Calculated properties

| Crystal | System | Theory | Zero-point vibrational energy (ZPVE) correction to the barrier height, measured from the adsorbed state [eV] | ZPE correction to the apparent activation barrier, measured from the separated reactants [eV] | ZPE correction to the adsorption energy of the unreacted adsorbed state [eV] | Zero-point correction to ΔE_rxn, from the separated reactants to the product [eV] |
|---|---|---|---|---|---|---|
| Cl-covered Si(001)-2×1, strained by −3.0% in its plane | reaction SiCl2(g) + Cl* → SiCl3* (insertion in a surface bond) at a surface Si atom, 2.22 nm² cell | r²SCAN+rVV10 | 0.01 | 0.02 | 0.01 | 0.07 |